First-principles data

WC predicts that Be2SiGeP3Sb (P1) (remark: doubtful: it includes the strain energy of another functional's geometry) has a formation energy referenced to the C2 phases of Be2Ge2P3Sb and Be2Si2P3Sb of 0.345 meV atom⁻¹.